DFT results

1. tetragonal CoCu2 in I4/mmm: DFT (PBE) net magnetic moment 0.54 μB/atom
2. HfZrSe4 in I-4m2, +0.75% biaxial strain in the (001) plane: DFT (PBEsol) computed band gap 0.00 eV
3. monoclinic ordered Sn0.5Si0.5O2 in C2: SevenNet-l3i5 (machine-learned potential) volume 19.2 Å³/atom
4. tetragonal WNbCo6 in P4/mmm, (001) biaxial strain, ε∥ = +3.6%, ε⊥ = 0: r2SCAN meta-GGA energy relative to the unstrained cell 52.37 meV/atom, mean in-plane stress, positive in tension 18.88 GPa
5. Si5C3Ge2 in Imm2, +2% uniaxial strain along [001]: GFN1-xTB (tight binding) (remark: doubtful: it relaxed to a cell whose proportions differ from the given one's by over 8%) density of states within about 0.2 eV of the Fermi level 0.063 states/eV per atom, energy relative to the unstrained cell 2.509 meV/atom, uniaxial stress, positive in tension 2.656 GPa
6. trigonal Sc2GaN3 in P-3m1, cell parameters taken from Sc2InN3: GW (G0W0@LDA) computed smallest direct gap 3.069 eV
7. rhombohedral ordered GaAs0.5Sb0.5 in R3m, uniaxial strain ε = +1.5% along [0001]: r2SCAN meta-GGA lattice constant a 4.166 Å, lattice constant c 41.56 Å, density 5.360 g/cm³, mean distance to the nearest neighbour 2.531 Å, shortest distance from Sb to its first shell of neighbours 2.600 Å, longest distance from Sb to its first shell of neighbours 2.681 Å
8. cubic Sb2PAs in P2_13: DFT (PBE) formation energy 0.28 eV/atom
9. orthorhombic Bi3N5 in Imm2: PET-OMat-S (machine-learned potential) volume 15.6 Å³/atom
10. monoclinic Zn3In2Si3N8 in Pm: PET-OMAD-S (machine-learned potential) formation energy -0.50 eV/atom
11. orthorhombic ordered Ta0.8Nb0.2N in Amm2, biaxial ε∥ = -3%, (001) plane: DFT (PBEsol) lattice constant a 2.782 Å, lattice constant b 2.838 Å, lattice constant c 25.79 Å, density 14.47 g/cm³, mean distance to the nearest neighbour 2.171 Å, shortest distance from Nb to its first shell of neighbours 2.176 Å
12. tetragonal Nd2NiO4 in I4/mmm, biaxial ε∥ = +2%, (110) plane: DFT (PBEsol) strain normal to the (110) plane -1.118 %